Simulation summary

Within N12, the neutral P vacancy (next to 2 La and 4 Y) in LaYP₂ in P4/mmm, No. 123 (32-atom supercell) is found to have a mean density of states in a window of roughly ±0.4 eV centred on EF of 0.269 states/eV per atom.
Within HSE06 hybrid DFT, the (110) surface of Mg₃VRh₄ in P4/mmm, No. 123 (film thickness 6.5 Å) (remark: doubtful: it includes the strain energy of another functional's geometry) is found to have a surface energy σ of 1.73 J/m².
Within r2SCAN meta-GGA, the neutral Nb vacancy in NbW₂Mo₅ in I4/mmm, No. 139 (32-atom supercell) is found to have an average outward relaxation of the first-neighbor shell around the defect of -0.037 Å and a displacement d_max of the most displaced host atom of 0.037 Å.
A neutral O vacancy in YV4Cu3O12 in Im-3 (40-atom cell) was studied in r2SCAN meta-GGA, where its average outward relaxation of the first-neighbor shell around the defect equals 0.026 Å and its displacement d_max of the most displaced host atom equals 0.202 Å.
The (100) surface of CaPdNiP₂ in I4̄m2, No. 119 (film thickness 8.0 Å) was studied in HSE06 hybrid DFT, where its mean density of states in a window of roughly ±0.2 eV centred on EF equals 0.297 states/eV per atom.
Within BLYP, the (010) surface of BeHg5Te6 in Cm (20.2 Å film) is found to have a calculated direct gap Eg,dir of 0.312 eV.
A neutral P-on-Ge antisite in a sheet of GeP (48-atom cell) was studied in rev-vdW-DF2, where its calculated largest gap near EF equals 1.236 eV and its calculated energy gap between occupied and unoccupied states equals 0.000 eV.
Within PET-MAD-S 1.6 (machine-learned potential), Se on the As site (site 3 of 4) in Ga₆Al₂As₇Sb in Pmm2, No. 25 (1 of 14 replaced) is found to have a substitution energy E_sub of -0.17 eV.
Within WC, the (112̄0) surface of KAsF₆ in R3̄m, No. 166 (film thickness 3.7 Å) is found to have an ionization potential (IP) of 9.26 eV.
The (001) surface of CdS in P4₂/mnm, No. 136 (film thickness 10.4 Å) was studied in HSE06 hybrid DFT, where its ionization potential (IP) equals 6.45 eV. As measured, CdS (P63mc) has an ionisation energy of 7.21 eV.
A neutral N vacancy (site 2 of 7) in Ga4Al4N7P in Cm (32-atom cell, from the pure elements) was studied in SevenNet-0 (machine-learned potential), where its formation enthalpy equals 3.81 eV.
CsCuAs in C2/m was studied in DFT-LDA, where its E_form equals -0.28 eV/atom.